Simulation summary

monoclinic neodymium magnesium titanate (space group P2_1/m)
functional: HSE06
remark: 4f levels left out
calculated band-gap energy: 4.6 eV

monoclinic ThNa2Te3 (space group C2/c)
functional: HSE06
calculated band-gap energy: 2.0 eV